Calculated properties

zincblende CSi, Sr at the Si position (Sr_Si), charge +2, 2 unpaired electrons, no free-carrier scattering, 1e20 defects/cm³ / PBEsol (partly with r²SCAN force constants) + T-matrix and Boltzmann transport (remark: the same calculation in r2SCAN missed its lab check on dopants that give free carriers; leaves out scattering by the defect's spin or reorientation; may not be converged in the phonon mesh; from a small supercell, whose images affect the defect strongly) / κ_L (300 K, defect mass perturbation only): 223 W m⁻¹ K⁻¹